First-principles data

With HSE06, we obtain for Sb_Pt in L12-ordered Fe3Pt (substitution level 1/8) (remark: doubtful: the cells may be in different spin or electronic states, so their differences needn't come from the stated change) a density of states within about 0.4 eV of the Fermi energy of 0.373 states/eV per atom, a spin polarization near the Fermi level of -46.86 %, a total magnetization of the cell of 76.82 Bohr magnetons and a largest single-site spin moment (m_max) of 3.308 Bohr magnetons.
With r2SCAN+SOC, we obtain for V_Ru× (next to 1 Al and 7 Ti) in orthorhombic Ti5Ru6Al in Immm, orthorhombic (supercell size: 24 atoms) a density of states within about 0.4 eV of the Fermi energy of 0.457 states/eV per atom.
With WC, we obtain for Si_Fe× (site 1 of 4) in cubic Fe15Si in Pm-3m, cubic (supercell size: 32 atoms) a density of states within about 0.4 eV of the Fermi energy of 0.976 states/eV per atom, a spin polarization near the Fermi level of 2.33 %, a total magnetization of the cell of 60.87 Bohr magnetons and a largest single-site spin moment (m_max) of 2.313 Bohr magnetons.
With GGA-PBEsol, we obtain for monoclinic Sr4Pt2Cu6PbAs7 in Cm, monoclinic (intermediate pair) a density of states within about 0.4 eV of the Fermi energy of 0.359 states/eV per atom.
With LDA, we obtain for P_i× in rhombohedral Ba2Pd6SiP in R-3m, rhombohedral (supercell size: 30 atoms) a density of states within about 0.4 eV of the Fermi energy of 0.351 states/eV per atom.
Calculations on tetragonal MgRh2Ni in I-4m2, tetragonal with GGA-PBEsol (remark: doubtful: the average over energy may be far from the value at the Fermi level itself, and can even change the other way) yield a density of states within about 0.4 eV of the Fermi energy of 1.074 states/eV per atom.
With optPBE-vdW, we obtain for Mn_Pt (site 1 of 2) in rhombohedral Ba6Pt2PdAu in R3, rhombohedral (substitution level 1/6) a density of states within about 0.4 eV of the Fermi energy of 0.722 states/eV per atom, a spin polarization near the Fermi level of -11.39 %, a total magnetization of the cell of 3.774 Bohr magnetons and a largest single-site spin moment (m_max) of 3.896 Bohr magnetons.
With r2SCAN+D3(BJ), we obtain for a neutral O vacancy (site 2 of 2) in NaBaTa2O6 in Cmmm (30-atom cell) a density of states within about 0.4 eV of the Fermi energy of 0.216 states/eV per atom.
Calculations on Ga_Zn (next to 3 Pd) in hexagonal Ba4PdCuZn2 in P-6m2, hexagonal (substitution level 1/8) with r2SCAN+rVV10 yield a density of states within about 0.4 eV of the Fermi energy of 0.843 states/eV per atom.
Calculations on Ca3RhZn3 in P-1 with GGA-PBEsol yield a density of states within about 0.4 eV of the Fermi energy of 0.604 states/eV per atom.
With r²SCAN, we obtain for orthorhombic Sr3Al11 in Immm, orthorhombic a density of states within about 0.4 eV of the Fermi energy of 0.367 states/eV per atom.
Calculations on orthorhombic Si4CSn3 in Pmm2, orthorhombic with LDA yield a density of states within about 0.4 eV of the Fermi energy of 0.183 states/eV per atom.